Calculated properties

* Mg2Zn4Se5Te (space group Cm), +2% biaxial strain in the (100) plane, other dimensions held: DFT-HSE06 mean distance to the nearest neighbour 2.536 Å, shortest distance from Mg to its first shell of neighbours 2.573 Å, longest distance from Mg to its first shell of neighbours 2.765 Å
* HgCu$_3$S$_3$Te (space group P3m1): DFT (LDA) (remark: doubtful: it includes the strain energy of another functional's geometry) formation energy -0.2 eV per atom